{"formula": "NiO8P2Ti", "sg": "C2/m, No. 12", "xc": "DFT (r2SCAN)", "G-modulus [GPa]": 72, "E-modulus [GPa]": 174}